We ran rev-vdW-DF2 on N2H4 adsorbed on Mo(110) precovered with 7.1 NH per nm² (1.12 nm² cell) (remark: the layer has a lower arrangement that the search missed; the search may have missed a lower arrangement of the layer) and found that its d_min(N–Mo), adsorbate N to surface Mo is 2.30 Å, its intra-adsorbate N–H bond length is 1.03 Å and its internal N-N bond length of the adsorbate is 1.46 Å.